CdI2-type GeI2 in P-3m1 by vdW-DF3-opt2 → energy of formation -0.34 eV per atom [measured: formation enthalpy -92 kJ/mol (298 K)]
EuGe2-type SrGe$_{2}$ by GGA-PBEsol → energy of formation -0.54 eV per atom